Simulation summary

a Fe monomer on the bare WC(0001) surface with W termination was studied in transition-state theory on rev-vdW-DF2 with r²SCAN+rVV10's prefactor (remark: the same calculation in r2SCAN+rVV10 missed its lab check on barriers), where its rate per path of hopping in the easiest direction (25 °C) equals 7.9e+06 s⁻¹, its rate per path of hopping in the easiest direction (100 °C) equals 1e+08 s⁻¹, its rate per path of hopping in the easiest direction (250 °C) equals 1.9e+09 s⁻¹ and its rate per path of hopping in the easiest direction (400 °C) equals 9.6e+09 s⁻¹. Within r²SCAN+rVV10 on rescaled rev-vdW-DF2 geometries, outward diffusion of N at the Al-terminated NiAl(100) surface (the most weakly bound atom of an adsorbed layer of 10.6 N atoms/nm² (7 per cell), with the others left on the surface, from its most stable site up to 2.15 Å deep to that on the surface) (remark: not checked against measurements; metastable, as a structure with another adatom moved lies lower; not the effective barrier, as the route passes a lower minimum that would trap the atom) is found to have an energy of the saddle point relative to the starting site (without zero-point energy) of 3.66 eV. A surface Ta atom (bonded to 5 N and H, and to C of the adsorbate; 0.7 Å below the adsorbate-free surface's top heavy atom; one of 2 alike) beside intact adsorbed InMe3 on distorted form of the adsorbate-free c-TaN(100) surface (coverage 0.65 per nm²) was studied in RPBE ΔSCF on r²SCAN+rVV10 geometries (remark: its lab check passed, but had no case like this; the thin slab distorts; the surface is metastable, as it has a lower form; the slab is probably too thin, so it may be 0.4 eV off; its calibration, in a metal, may not carry over; at best metastable, as a reacted form is lower), where its core-level Ta 4f7/2 binding energy (from the Fermi level, calibrated to one measured line) equals 23.84 eV. Within DD-PBE0, an O vacancy holding one H in amorphous In-Si oxide (In:Si = 5:1) (Fermi level at the conduction band minimum, against ½O2 and ½H2) (remark: a learned potential made the glass; not checked against measurements; some of its traps are shallow in r2SCAN, and may ionise in a larger cell; at some sites another trap is over 1 eV lower) is found to have a standard deviation over sites of the formation energy (charge -1) of 0.72 eV. Within ωB97M-V//ωB97X-D3(BJ), the gas-phase dissociative ionization e⁻ + NbCl5(PMe3) → NbCl4(PMe3) + Cl⁺ + 2 e⁻ (remark: not checked against measurements) is found to have a thermochemical threshold energy at 0 K of 15.80 eV. An O atom (bonded to 4 Zn; 3.91 Å from the defect) at interstitial H (charge -1; as a hydroxyl; nearest metals Zn at 2.2 Å, Zn at 2.2 Å, Zn at 2.6 Å, In at 2.7 Å and In at 2.9 Å) in a-In-Zn-O (cation ratio In:Zn = 1:2) was studied in HSE06 on r²SCAN geometries (remark: such values missed their lab check; a learned potential made the glass; it may ionize in a larger cell; metals trap two of the electrons, and in HSE06 such forms are almost never as stable as charge +1), where its quadrupole coupling C_Q of ¹⁷O equals -1.99 MHz. Within r²SCAN+rVV10, a Li interstitial (Li_{i}) in B3 AlSb is found to have a Bader charge of the Li atom (defect charge +1) of 0.87 e. Mo replacing Ga (MoGa) in ordered Ga0.5Al0.5Sb (space group P-4m2) (an ordered alloy) was studied in r²SCAN+rVV10 with HSE06 band edges (remark: such peaks were too low in GaN), where its emission peak if radiative (hole capture at charge 0) equals 0.50 eV. Ag on Te's site in alpha-TeO2 (space group P41212) was studied in DFT (r2SCAN), where its Bader charge of the Ag atom (defect charge +1) equals 0.99 e, its Bader charge of the Ag atom (defect charge -1) equals 1.15 e, its Bader charge of the Ag atom (defect charge -2) equals 1.00 e and its Bader charge of the Ag atom (defect charge -3) equals 0.73 e. Within hybrid DFT (HSE06), a Rh interstitial (Rh_{i}) in diamond cubic Si (charge +1, spin 1, about Td symmetry, nucleus: Si with 4 Si at 2.33 to 2.35 Å, 4.82 Å from the atom with the most spin, mean of 4 alike) is found to have a net spin on the atom (in its Voronoi cell) of 0.000 electrons, a net s spin on the atom (in its PAW sphere) of -0.001 electrons, a net p spin on the atom (in its PAW sphere) of -0.002 electrons and a net d spin on the atom (in its PAW sphere) of 0.001 electrons. Within PBEsol ΔSCF on r²SCAN+rVV10 geometries, an O atom (bonded to H and C, and to Al of the surface; donating an H bond to F) of intact adsorbed MeOH on AlN(0001) slab with three F adatoms per four first-layer Al atoms (coverage 1.00 per nm²) (remark: not checked against measurements; the slab has an unscreened polarization field; a bond of the surface opens) is found to have a core-level O 1s binding-energy shift (relative to O bonded to H and C in gaseous MeOH) of 0.91 eV. Vacancy-assisted diffusion of substitutional Cl on O sites in bromellite (BeO) (path: the lowest for long-range travel within one plane, charge +1) was studied in DFT (r2SCAN) (remark: a rival form or path lies close; not checked against measurements), where its lowest principal value of the saddle's elastic dipole less the ground state's orientation average (positive if it expands the crystal) equals 1.3 eV, its middle principal value of the saddle's elastic dipole less the ground state's orientation average (positive if it expands the crystal) equals 4.9 eV and its highest principal value of the saddle's elastic dipole less the ground state's orientation average (positive if it expands the crystal) equals 13.8 eV. Within DFT (r2SCAN), the Ge_Si–O_Ni pair with O off-center in NiSi (space group Pnma) (MnP type structure, 96-site supercell, 2.95 Å apart, on lattice sites 2.26 Å apart, sharing no host neighbours, O beside 3 Si) is found to have a shortest O-Si distance of 1.74 Å and a displacement of O off the lattice site of 1.15 Å. The As–P complex (AsN–PN) in hexagonal GaN (charge 0, C1 symmetry) was studied in HSE06 at r²SCAN's lattice, where its mean distance from P to 4 Ga neighbours (for the defect's P) equals 2.201 Å. Within ωB97X-D3(BJ), the gas-phase reaction of IrCl3 with H2O giving the oxidative-addition product IrH(OH)Cl3 is found to have a reaction entropy at 298 K and 1 bar of -149.9 J/(mol K) and a zero-point contribution to the reaction enthalpy of 3.6 kJ/mol. the aqueous equilibrium [Ba(H2O)9]²⁺ + F⁻ ⇌ [BaF(H2O)7]⁺ + 2 H2O was studied in ωB97M-V/SMD//B3LYP-D4 with 12 explicit outer waters (remark: this method missed its lab check; the method's mean absolute error on like measurements is 2.5 log units), where its log10 of the binding constant at 25 °C equals 2.0 and its standard Gibbs energy of reaction at 25 °C equals -11.3 kJ/mol. Within HSE06 on r²SCAN+rVV10 geometries, O-doped 2H-MoSe2 (P63/mmc, 6.25% of Se sites substituted, 2.0×10²¹ cm⁻³) (bulk layered crystal, periodic array of neutral dopants, at the undoped r2SCAN+rVV10 lattice, no spin-orbit coupling) (remark: not checked against measurements) is found to have a shift on doping of the lowest level into which the valence band edge splits of -0.696 eV, a spectral weight of the lowest level into which the valence band edge splits of 9 %, a shift on doping of the second-lowest level into which the valence band edge splits of 0.153 eV and a spectral weight of the second-lowest level into which the valence band edge splits of 84 %. Co(CH3N(CH2)CH2CH2N(CH3)CH3) adsorbed on Al/Co-terminated CoAl(110) precovered with 2.2 I per nm² (0.91 nm² cell) was studied in RPBE//rev-vdW-DF2 (remark: the same calculation in rev-vdW-DF2 missed its lab check on clean surfaces), where its formation energy (against Co(s), CH4(g), NH3(g) and H2(g)) equals 8.13 eV and its change in adsorption energy from the clean surface (positive if weaker) equals 0.19 eV. Within r²SCAN+rVV10, ZrCl4 adsorbed on bare amorphous HfO2 (coverage 0.84 per nm², intact) (remark: partly dissociated, with a bond stretched by over 18%; one small patch, and a learned potential made the glass; at best metastable, as a reacted form is lower in r2SCAN+rVV10) is found to have a deformation energy of the surface of 2.07 eV, a deformation energy of the adsorbate of 2.76 eV, an interaction energy of the deformed adsorbate and surface of -8.53 eV, a nonlocal dispersion term of the adsorption energy of -0.61 eV, a zero-point energy change on adsorption of 0.03 eV and a highest harmonic wavenumber of the adsorbate of 429 cm-1. the reaction CoCp(CO)2* → CoCp(CO)* + CO* on Si-terminated CoSi2(111) precovered with 3.4 (Cp) per nm² (1.49 nm² cell) was studied in optB88-vdW//rev-vdW-DF2 (remark: the same calculation in rev-vdW-DF2 missed its lab check on clean surfaces' barriers; the barrier may be far too high, as the path may not begin at the reactant's lowest pose; the layer rearranges into a higher form than its reference, and a lower one may exist; the search may have missed a lower arrangement of the layer), where its activation barrier from the adsorbed reactant equals 1.45 eV and its energy of the transition state relative to the gas-phase reactant equals 0.61 eV. the splitting of surface-bound (CH3)2NNH2 into surface-bound CH3N(CH2)NH2 and H on the iridium (111) surface already carrying 1.9 ethylcyclopentadienyl ligands per square nanometer (1.61 nm² cell) was studied in RPBE//rev-vdW-DF2 (remark: the clean surface's cell may differ in width), where its energy of the transition state less that on the clean surface, both relative to the gas equals 0.53 eV. Within PBEsol on HSE06 geometries, Ti on Si's site next to interstitial N in 4H-SiC (space group P63mc) (4H polytype, charge 0, spin 1/2, on the quasi-cubic site of Si, about Cs symmetry, nucleus: Si with 4 C at 1.85 to 1.90 Å, 4.14 Å from the atom with the most spin, mean of 2 alike) is found to have a net spin on the atom (in its Voronoi cell) of 0.008 electrons. Within HSE06 ΔSCF, an O atom (bonded to 1 Si at 1.64 Å and 2 Hf at 2.15 to 2.27 Å; 2.6 Å from the defect's centre; 0.2 Å into the amorphous SiO2 from the interface) at interstitial H (charge -1; 0.5 Å into the amorphous SiO2 from the interface) in a stack of amorphous Hf0.5Zr0.5O2 film on amorphous SiO2 (remark: atoms' shifts narrowly missed their lab check; one small model of the interface; includes a wider rearrangement of the stack; includes this model's interface dipole) is found to have a core-level O 1s binding-energy shift (relative to the mean line inside the amorphous Hf0.5Zr0.5O2 without the defect) of 0.88 eV. Within HSE06 on r²SCAN+rVV10 geometries, wurtzite AlN co-doped with Sr (25% of cation sites) and Sn (25% of cation sites) (stress-free, one quasi-random Al24Sr12Sn12N48 cell, uniform polarization reversal through the layered hexagonal structure) is found to have a computed band gap (at the transition state) of 1.32 eV. Within transition-state theory on PBEsol with r²SCAN+rVV10's prefactor, an adsorbed Pt monomer on compressively strained Mo(110) (3%, biaxial) (remark: not checked against measurements) is found to have a rate per path of hopping in the easiest direction (25 °C) of 100 s⁻¹, a rate per path of hopping in the easiest direction (100 °C) of 11000 s⁻¹, a rate per path of hopping in the easiest direction (250 °C) of 2.2e+06 s⁻¹ and a rate per path of hopping in the easiest direction (400 °C) of 4.1e+07 s⁻¹. An O atom (bonded to 2 In and 2 Zn; to 2 In and 3 Zn without the defect; 2.58 Å from the defect) at an O vacancy holding one H (charge -1; as H on metal; the missing O was bonded to 3 In and 1 Zn; nearest metals In at 2.0 Å, In at 2.0 Å, Zn at 2.3 Å, In at 2.5 Å and In at 3.7 Å) in a-In–Ga–Zn–O with cation ratio In:Ga:Zn = 5:1:3 was studied in DFT (r2SCAN) (remark: not checked against measurements; a learned potential made the glass; it may ionize in a larger cell; metals trap two of the electrons, and in HSE06 such forms are almost never as stable as charge +1; without the cell's charged background, about 0.2 eV higher per unit of positive charge; with the core hole its sign may differ), where its initial-state O 1s binding-energy shift (relative to its element's mean in the defect-free film) equals -0.68 eV and its initial-state O 1s binding-energy shift (relative to the same atom without the defect) equals -0.46 eV. The reaction I(g) → I(surface) on clean TiN(100) surface after uptake of 1.4 I atoms/nm² (0.71 nm² cell) was studied in r²SCAN+rVV10 (remark: not checked against measurements), where its mean reaction energy (from zero up to this coverage) equals -3.16 eV. Within LAK on r²SCAN geometries, an O atom (bonded to 2 In and 2 Zn; 2.60 Å from the defect) at interstitial H (charge -1; as a hydroxyl; nearest metals In at 2.3 Å, In at 2.5 Å, Zn at 2.5 Å, Zn at 2.6 Å and Zn at 2.7 Å) in a-In–Ga–Zn–O with cation ratio In:Ga:Zn = 2:1:3 (remark: such values missed their lab check; a learned potential made the glass; metals trap two of the electrons, and in HSE06 such forms are almost never as stable as charge +1) is found to have a quadrupole coupling C_Q of ¹⁷O of -1.66 MHz. Within r²SCAN+rVV10, an N atom (in C8H24MoN4; bonded to 2 C and Mo, and to Si of the surface) of reacted Mo(NMe2)4 (inserted into a surface Si-O bond) on amorphous SiO2 bearing 4.1 fluorine atoms per square nanometer (coverage 0.69 per nm²) (remark: one small patch, and a learned potential made the glass; the surface is metastable, as it has a lower form; other products may be lower) is found to have a bond length N-C of 1.48 Å, a bond length N-Mo of 2.45 Å, a bond length N-Si (to the surface) of 1.74 Å and a height above the adsorbate-free surface's top heavy atom of 0.3 Å. Within BEEF-vdW on rev-vdW-DF2 geometries, an ordered monolayer of the thiol C10H5F17S (R-SH → RS* + ½ H2, R = 1H,1H,2H,2H-perfluorodecyl) on clean Cu(110) single-crystal surface (3.19 molecules per nm², 2 per cell) (remark: this kind of calculation missed its lab check; without the metal adatoms that real thiolates bind; such changes were mostly too negative; a thicker slab binds a little more weakly) is found to have a change in work function on coating of 0.83 eV. the reaction Al(dmap)(CH3)2* → Al(dmap)(CH3)* + CH3* on Al/Cu-terminated θ-CuAl2(101) (dmap: 1-dimethylamino-2-propoxide) was studied in rev-vdW-DF2 (remark: this method missed its lab check; the surface itself rearranges), where its activation barrier from the adsorbed reactant equals 0.56 eV and its energy of the transition state relative to the gas-phase reactant equals -0.90 eV. An O atom (bonded to 1 Ga and 2 Zn; 2.94 Å from the defect) at an O vacancy with one H 2.8 Å away (charge -1; as H on metal; the missing O was bonded to 2 Ga and 1 Zn; the metals nearest to the vacant site are Ga at 1.5 Å, Ga at 1.5 Å, Zn at 2.6 Å, Ga at 3.5 Å and Zn at 3.5 Å) in amorphous Ga-Zn oxide (Ga:Zn = 2:1) was studied in LAK on r²SCAN geometries (remark: such values missed their lab check; a learned potential made the glass; metals trap two of the electrons), where its quadrupole coupling C_Q of ¹⁷O equals 4.41 MHz.